| formula | case | method | remark | Au 6s weight in the excess-electron MO of the fragmented anion [%] | Cl 3p weight in the excess-electron MO of the fragmented anion [%] | excess-electron orbital weight outside the occupied shells of the isolated atoms (dissociated anion) [%] | r_rms of the excess-electron orbital (fragmented anion) [Å] |
|---|---|---|---|---|---|---|---|
| gaseous AuCl(PMe3) | name: chloro(trimethylphosphine)gold | ωB97M-V//ωB97X-D3(BJ) | the ion is at best metastable | 66 | 17 | 10 | 2.1 |